DFT results

1. alpha-Ga2O3 in R-3c, La on Ga's site: HSE06 (remark: less sure for a partly filled d or f shell; the host's gap may be too narrow) ε(+3/+1) − Ev 0.44 eV, Ec − ε(+3/+1) 4.20 eV, ε(+1/0) − Ev 0.66 eV, Ec − ε(+1/0) 3.98 eV
2. beta-Si3N4 in P63/m, interstitial iridium (Ir_i), total magnetic moment 0 μB for q = -1 and 1 μB for q = -2: DD-r2SCAN (remark: one charge is never the lowest (negative U)) ε(-1/-2) − Ev 5.62 eV, Ec − ε(-1/-2) 1.33 eV
3. 4H-SiC in P63mc, Mg on Si's site next to a vacancy of C, on the hexagonal site of C and the quasi-cubic site of Si, net spin 0 μB at charge 0 and 1 μB at charge -1: HSE06 ε(0/-1) − Ev 2.26 eV, Ec − ε(0/-1) 0.88 eV
4. monoclinic B4C in Cm, interstitial titanium (Ti_i): G0W0@r2SCAN + r2SCAN relaxation energies (remark: a lower state may be missing; less sure for a partly filled d or f shell; the host's gap may be too narrow; not converged with the cell's size; not checked against measurements) ε(+2/+1) − Ev 1.42 eV, ε(+1/0) − Ev 2.13 eV, ε(0/-1) − Ev 2.65 eV, ε(-1/-2) − Ev 3.53 eV
5. wurtzite GaN, gallium interstitial (Ga_i), most stable geometry for each charge state: r²SCAN (remark: not checked against measurements) ε(+2/+1) − Ev 1.48 eV, dε(+2/+1)/dP, referenced to the VBM 9 meV/GPa, pressure coefficient of the energy separation from the (+2/+1) level up to the CBM 26 meV/GPa
6. cubic Dy2O3, interstitial zinc (Zn_i): DD-RSH-CAM (remark: a lower state may be missing; the host's gap may be too wide; this method missed its lab check; 4f levels left out) ε(+2/0) − Ev 5.39 eV, Ec − ε(+2/0) 1.35 eV, ε(0/-1) − Ev 5.80 eV, Ec − ε(0/-1) 0.94 eV, ε(-1/-2) − Ev 6.29 eV, Ec − ε(-1/-2) 0.45 eV
7. selenium ad-atom on a single freestanding sheet of 2H-phase MoSe2: dielectric-dependent range-separated hybrid r2SCAN (remark: the defect holds the carrier little better than the perfect sheet does; a charge is only barely stable; such values missed their lab check) ε(0/-1) − Ev 2.39 eV, Ec − ε(0/-1) 0.04 eV, ε(0/-1) − E_vac -3.59 eV
8. tungstenite (WS2) in P63/mmc, interstitial iron (Fe_i): HSE06 (remark: a lower state may be missing; less sure for a partly filled d or f shell; this method missed its lab check) ε(+1/0) − Ev 1.35 eV, Ec − ε(+1/0) 0.24 eV
9. W on Hf's site in free-standing monolayer 1T-HfSe2: rev-vdW-DF2 (remark: such values missed their lab check) ε(+2/+1) − Ev -0.37 eV, Ec − ε(+2/+1) 0.94 eV, ε(+2/+1) − E_vac -6.06 eV, ε(+1/0) − Ev 0.01 eV, Ec − ε(+1/0) 0.56 eV, ε(+1/0) − E_vac -5.68 eV
10. Mo-site Re in free-standing 2H-MoS2 single layer: HSE06 (remark: such values missed their lab check) ε(0/-1) − Ev 2.39 eV, Ec − ε(0/-1) -0.17 eV, ε(0/-1) − E_vac -3.98 eV
11. α-GeSe in Pnma, F on Se's site: G0W0@r2SCAN + r2SCAN+rVV10 relaxation energies (remark: not converged with the cell's size; not checked against measurements) ε(+1/-1) − Ev 0.94 eV
12. Sn atom dissolved interstitially in amorphous SiO2, mean over the most stable site of each cell: DD-PBE0 on r2SCAN geometries (remark: not checked against measurements; a learned potential made the glass) ε(+2/+1) − Ev 5.04 eV, ε(+1/0) − Ev 6.41 eV
13. ferroelectric LiNbO3 in R3c, interstitial N: HSE06 (remark: a lower state may be missing; the host's gap is unsure; this method missed its lab check) ε(+2/0) − Ev 2.69 eV, Ec − ε(+2/0) 2.54 eV, ε(0/-1) − Ev 3.34 eV, Ec − ε(0/-1) 1.89 eV, ε(-1/-3) − Ev 4.34 eV, Ec − ε(-1/-3) 0.89 eV
14. alpha-CaF2, interstitial oxygen (O_i): G0W0@r2SCAN + r2SCAN relaxation energies (remark: a lower state may be missing; the carriers may be the host's own; a charge may not be stable; the host's gap may be too narrow; not converged with the cell's size; not checked against measurements) ε(+2/+1) − Ev 1.46 eV
15. scandium ad-atom on a single freestanding sheet of 2H-phase WSe2: HSE06 (remark: such values missed their lab check) ε(+2/+1) − Ev 0.23 eV, Ec − ε(+2/+1) 1.85 eV, ε(+2/+1) − E_vac -5.25 eV
16. diamond cubic Si in Fd-3m, S on Si's site next to interstitial Ni, net spin 0 μB at charge +2 and 1 μB at charge +1: DD-r2SCAN ε(+2/+1) − Ev 0.41 eV, Ec − ε(+2/+1) 0.74 eV